Computed values

Formula, Space group, System, Theory, Remark, Surface energy [J/m²]
Cs2SnBr4I2, I4/mmm, "(101) surface plane, 12.8 Å film", hybrid DFT (HSE06), -, 0.05
Cs2AuMnBr6, I4/mmm, "(100) surface, 7.7 Å film", HISS, doubtful: it includes the strain energy of another functional's geometry, 0.09